Computed values

hexagonal NbWMo₂Se₈ in No. 187 / optB88-vdW / electronic density of states near the Fermi level (within about 0.4 eV): 0.239 states/eV per atom
orthorhombic WMo₂ReS₈ in No. 25, P replacing S (P_S) (next to 1 Mo and 2 W), x_P = 12.5% / optB88-vdW / electronic density of states near the Fermi level (within about 0.4 eV): 0.433 states/eV per atom
PdNiGeSi in Pm / PBEsol / electronic density of states near the Fermi level (within about 0.4 eV): 0.291 states/eV per atom
rhombohedral CrVO₃ in No. 161 / r²SCAN / electronic density of states near the Fermi level (within about 0.4 eV): 0.258 states/eV per atom / spin polarization near the Fermi level: -100 % / maximum site-projected spin moment: 2.312 μ_B
hexagonal molybdenum mononitride in No. 194, neutral Mo vacancy (V_Mo) (site 2 of 2), supercell of 32 atoms / LDA (VWN) / electronic density of states near the Fermi level (within about 0.4 eV): 0.403 states/eV per atom
orthorhombic PtNi₃ in No. 65 / LDA / electronic density of states near the Fermi level (within about 0.4 eV): 1.544 states/eV per atom / spin polarization near the Fermi level: -52.73 % / maximum site-projected spin moment: 0.750 μ_B
HfTaNbC3 in P-3m1, Ti substituting for Hf, 1 in 6 / PBE / electronic density of states near the Fermi level (within about 0.4 eV): 0.282 states/eV per atom
trigonal ZrTiS₃Se in No. 156, As replacing S (As_S) (site 2 of 3), site fraction 1/12 / LDA / electronic density of states near the Fermi level (within about 0.4 eV): 0.325 states/eV per atom
Si3CGe2 in P3m1, B substituting for Si (next to 1 C), 1 in 12 / GFN1-xTB (tight binding) / electronic density of states near the Fermi level (within about 0.4 eV): 0.148 states/eV per atom
A15 Mo₃Ge / r²SCAN / electronic density of states near the Fermi level (within about 0.4 eV): 0.484 states/eV per atom
orthorhombic ordered Ta₀.₂Nb₀.₈N in No. 38, Zr replacing Nb (Zr_Nb) (site 1 of 4), x_Zr = 12.5% / r²SCAN / electronic density of states near the Fermi level (within about 0.4 eV): 0.206 states/eV per atom
tetragonal Zr₂Al in No. 140 / PBE / electronic density of states near the Fermi level (within about 0.4 eV): 1.116 states/eV per atom
rhombohedral PdAu in No. 166, neutral O at an interstitial site (Oᵢ), +1% equibiaxial strain in (0001) ∥ cubic {111}, supercell size: 32 atoms / PBEsol / electronic density of states near the Fermi level (within about 0.4 eV): 0.638 states/eV per atom
rhombohedral NbSiC₂ in No. 160, In replacing Si (In_Si), site fraction 1/7 / PBE / electronic density of states near the Fermi level (within about 0.4 eV): 0.365 states/eV per atom
orthorhombic TaNbCN in No. 25, neutral H at an interstitial site (Hᵢ), supercell of 32 atoms / rev-vdW-DF2 / electronic density of states near the Fermi level (within about 0.4 eV): 0.455 states/eV per atom
Zr2CSn MAX phase in P63/mmc / PBE / electronic density of states near the Fermi level (within about 0.4 eV): 0.386 states/eV per atom
tetragonal RuNiAl₂ in No. 123, neutral Ru vacancy (V_Ru), supercell of 32 atoms / PBE / electronic density of states near the Fermi level (within about 0.4 eV): 0.416 states/eV per atom
tetragonal Nb₅Te₄ in No. 87, neutral H at an interstitial site (Hᵢ), supercell of 27 atoms / PBEsol / electronic density of states near the Fermi level (within about 0.4 eV): 0.614 states/eV per atom
Ti3Co3GeSi2 in P31m, neutral Si vacancy, 27-atom cell / PBEsol / electronic density of states near the Fermi level (within about 0.4 eV): 0.726 states/eV per atom
CdO in Fm-3m / revTPSS / electronic density of states near the Fermi level (within about 0.4 eV): 0.047 states/eV per atom
rhombohedral Ni₃In₂S₂ in No. 166, Al replacing In (Al_In) (6-fold site), site fraction 1/8 / PBE / electronic density of states near the Fermi level (within about 0.4 eV): 0.481 states/eV per atom
orthorhombic rhodium monogermanide in No. 62 / AM05 / electronic density of states near the Fermi level (within about 0.4 eV): 0.441 states/eV per atom
rutile chromium(IV) oxide, Fe replacing Cr (Fe_Cr), x_Fe = 25% / PBEsol / electronic density of states near the Fermi level (within about 0.4 eV): 0.589 states/eV per atom / spin polarization near the Fermi level: 3.71 % / M_tot per cell: 6.459 μ_B / maximum site-projected spin moment: 1.888 μ_B
monoclinic Co₈IrAg₂Cu in No. 6 / r²SCAN / electronic density of states near the Fermi level (within about 0.4 eV): 0.804 states/eV per atom / spin polarization near the Fermi level: -57.71 % / maximum site-projected spin moment: 2.011 μ_B
TlZn3 in Immm / PBEsol / electronic density of states near the Fermi level (within about 0.4 eV): 0.334 states/eV per atom / max. Γ phonon freq. (computed cell): 174.1 1/cm
monoclinic Bi₂P₂S₃ in No. 12 / PBE (remark: doubtful: the cells may differ in a second way, such as a distortion that only some of them made, so their differences needn't come from the stated change) / electronic density of states near the Fermi level (within about 0.4 eV): 0.298 states/eV per atom
monoclinic WReS₃Te in No. 11, Se replacing S (Se_S) (site 3 of 3), site fraction 1/12 / optB88-vdW / electronic density of states near the Fermi level (within about 0.4 eV): 0.384 states/eV per atom
SnSi3 in P-6m2, Sb substituting for Si (next to 4 Si), 1 in 24 / PBE / electronic density of states near the Fermi level (within about 0.4 eV): 0.142 states/eV per atom
monoclinic ScZrGa₂Ge₂ in No. 5, Hf replacing Sc (Hf_Sc), site fraction 1/6 / vdW-DF-cx / electronic density of states near the Fermi level (within about 0.4 eV): 0.422 states/eV per atom
HfNbAlC in P-3m1, B substituting for C (next to 6 Hf), 1 in 8 / PBEsol / electronic density of states near the Fermi level (within about 0.4 eV): 0.370 states/eV per atom
tetragonal Se₇S in No. 139 / r²SCAN+rVV10 / electronic density of states near the Fermi level (within about 0.4 eV): 0.523 states/eV per atom
θ-tantalum(III) nitride in No. 187, Hf replacing Ta (Hf_Ta), site fraction 1/18 / WC (remark: doubtful) / electronic density of states near the Fermi level (within about 0.4 eV): 0.143 states/eV per atom